Simulation summary

crystal	symmetry	method	spin polarisation of the current, negative for the minority spin [%]	lowest plasma frequency of any direction [eV]	highest plasma frequency of any direction [eV]	resistivity times mean free path [10⁻¹⁶ Ω m²]	resistivity times mean free path, along the best axis [10⁻¹⁶ Ω m²]	resistivity times mean free path, along the worst axis [10⁻¹⁶ Ω m²]
CaNi2Si	P63/mmc	DFT-r2SCAN	0.00	2.42	6.34	10.7	7.8	40.1